Simulation summary

| formula | system | functional | remark | ΔE_TS relative to a lone neutral passivated DB and HCl gas [eV] | product-state energy referenced to the isolated neutral passivated defect and gaseous HCl [eV] | ΔE of reaction, isolated reactants to isolated products [eV] |
|---|---|---|---|---|---|---|
| a Si dangling bond (backed by three O) near the interface of SiO2 on Si(110) | 4.3 Å into the amorphous SiO2 from interface 2, total charge 0, reaction: Si-H + HCl → Si-Cl + H2 | HISS | one path at one site in one model; not checked against measurements | 2.35 | -0.36 | -0.48 |